First-principles data

ZrTiSe2Te2 (P3m1); r²SCAN+D3(BJ); density of states N(E) averaged over approximately EF ± 0.2 eV 0.296 states/eV per atom
Y₂Ni₂Te (P-6m2), (0001)-plane biaxial strain: -2%; revTPSS; density of states N(E) averaged over approximately EF ± 0.2 eV 1.121 states/eV per atom
Be₂Pb₂P₃Sb (C2), at the lattice parameters of Be₂Sn₂P₃Sb; DFT-r2SCAN; density of states N(E) averaged over approximately EF ± 0.2 eV 0.051 states/eV per atom
Sc₂SeP (P6₃/mmc); DFT-r2SCAN; density of states N(E) averaged over approximately EF ± 0.2 eV 0.460 states/eV per atom
Ta₂TiSi₂C₅ (P3m1), (11-20)-plane biaxial strain: -3%; rMS-RPBEl; density of states N(E) averaged over approximately EF ± 0.2 eV 0.251 states/eV per atom
SrCu₂GeP (I4mm), at the lattice parameters of SrPd₂GeP; optB88-vdW; density of states N(E) averaged over approximately EF ± 0.2 eV 0.290 states/eV per atom
Fe₄PdPt₃ (I4/mmm); DFT-PBEsol; density of states N(E) averaged over approximately EF ± 0.2 eV 0.647 states/eV per atom; spin polarization ratio near the Fermi energy -39.60 %; G_VRH 103.8 GPa; Hill-averaged Young's modulus 269.4 GPa; elastic stiffness coefficient c11 413.6 GPa; elastic stiffness coefficient c12 80.52 GPa
SiGe₇ (R3); DFT-PBEsol; density of states N(E) averaged over approximately EF ± 0.2 eV 0.237 states/eV per atom